Calculated properties

## 4H-SiC (space group P63mc), F on C's site next to Ti on Si's site, 4H polytype, charge 0, spin 1/2, on the hexagonal site of Si and the quasi-cubic site of C, about Cs symmetry, nucleus: Si with 4 C at 1.86 to 1.91 Å, 3.09 Å from the atom with the most spin, mean of 2 alike
PBEsol on HSE06 geometries results
site spin magnetisation (Voronoi-cell integration): 0.013 electrons

## monoclinic HfO2 (space group P2_1/c), interstitial Cu atom paired with Sc substituting for Hf, charge -1, spin 1/2, about C1 symmetry, nucleus: Hf with 7 O at 2.08 to 2.26 Å and 1 Cu at 2.68 Å, 2.68 Å from the atom with the most spin
r2SCAN on HSE06 geometries results
remark: this charge is never the stable one
site spin magnetisation (Voronoi-cell integration): 0.093 electrons